compound; functional; closest O(ads)–Ir(surf) contact [angstrom]; closest C(ads)–Ir(surf) contact [angstrom]; adsorbate O–C bond length [angstrom]; adsorbate C–F bond length [angstrom]
CFO adsorbed on Ir(100); rev-vdW-DF2; 2.15; 1.97; 1.25; 1.34